First-principles data

rev-vdW-DF2 run on Br in place of one Si atom 5.4 Å below the Si-terminated C49-TiSi2(021) surface, axes a < c < b (remark: the real surface would probably be partly covered by its own adatoms) finished: height of Br above the clean surface's top atoms = -5.33 Å, displacement of Br from the lattice site = 0.11 Å, distance from Br to the nearest Ti = 2.60 Å, distance from Br to the nearest Si = 2.70 Å, Bader charge of Br = -0.78 e, largest displacement of a host atom = 0.66 Å